Task: estimate the transition-state theory on optB88-vdW//r2SCAN+rVV10 (no better than guessing on published processes) result for the initial uptake of MoOCl4 after the inhibitor aniline (100 Pa; a layer with a one-molecule gap in each cell wherever it stays) on clean TiN(100) versus amorphous SiO2 with a surface OH density of 4.1 per nm² (precursor gas at 10 Pa) (remark: r2SCAN+rVV10 missed its lab check on sticking probabilities; first steps on ideal surfaces, not a film's selectivity; one patch of a glass that a learned potential made; the slab has a lower form; this approach missed its lab check on selectivity; uptake on TiN(100) may be too high).
Answer: orders of magnitude in uptake-rate ratio, TiN(100) over SiO2, at 250 °C 1.1, orders of magnitude in uptake-rate ratio, TiN(100) over SiO2, at 400 °C 1.9 and orders of magnitude in uptake-rate ratio, TiN(100) over SiO2, at 550 °C 2.4